In₃AsS₃ [Cm, monoclinic] by PBEsol (remark: doubtful: the gap is so narrow that the bands may be inverted) => hole mass (harmonic mean over directions) 0.634 m_e
Co2GeSi [Pmma], on the lattice of Pt2GeSi by r²SCAN => density of states within about 0.2 eV of the Fermi level 0.415 states/eV per atom, spin polarisation near the Fermi level 8.65 %, largest spin moment on one atom 1.229 μB
Ru₃Mn₈Nb [P3m1, trigonal] by PBEsol => density of states within about 0.4 eV of the Fermi level 1.140 states/eV per atom
MgPbAsO₄F [C2/c, monoclinic] by PBEsol => hole mass (harmonic mean over directions) 1.780 m_e
TiScNO₂ [Imma, orthorhombic] by PBEsol => lowest optical phonon at the zone centre (negative if imaginary) -298.9 cm⁻¹, reflectance at 589 nm 34.58 %, refractive index at 589 nm 3.629, extinction coefficient at 589 nm 0.872, refractive index at 193 nm 2.053, extinction coefficient at 193 nm 1.740
ZnCoBa₂N [P4/mmm, tetragonal] by SevenNet-l3i5 (machine-learned potential) => shear modulus (Hill average) 24.53 GPa, Young's modulus (Hill average) 61.79 GPa, elastic constant C11 71.13 GPa, elastic constant C12 11.99 GPa, elastic constant C13 14.73 GPa, elastic constant C33 202.4 GPa
MoNiH₆ [R3̄m, rhombohedral] by vdW-DF2 => formation energy 0.38 eV/atom
AgAu₄SbSn₂ [Pmm2, orthorhombic] by r²SCAN => density of states within about 0.2 eV of the Fermi level 0.306 states/eV per atom
BiIn₆Ag [P4/mmm, tetragonal] by LDA => density of states within about 0.2 eV of the Fermi level 0.435 states/eV per atom
Al₃Ni₄La₂Si [P4̄m2, tetragonal] by r²SCAN => formation energy -0.56 eV/atom
LiICl₂ [P6₃/mmc, hexagonal] by WC => median energy of the optical transitions 5.843 eV
HgZn2S2Se [P3m1] by PBEsol => bulk modulus 65 GPa
VNiO₄ [Imma, orthorhombic], -2.4% (001) biaxial strain by HSE06 => theoretical band gap 1.94 eV
brownmillerite In₂Sr₂O₅ [Ima2, orthorhombic], under biaxial strain of +1.6% in the (100) plane, other dimensions fixed by PBE0 => theoretical smallest direct gap 2.963 eV
Tl₅Ag [I4/mcm, tetragonal] by r²SCAN => elastic constant C33 49.03 GPa, elastic constant C44 4.03 GPa, Poisson's ratio (Hill average) 0.435, longitudinal speed of sound in a polycrystal 1.887 km/s, transverse speed of sound in a polycrystal 0.641 km/s, elastic Debye temperature 70.81 K
TaCsBr₃ [P6₃/mmc, hexagonal], at the lattice parameters of CsTaCl₃ by HSE06 => theoretical band gap 0.00 eV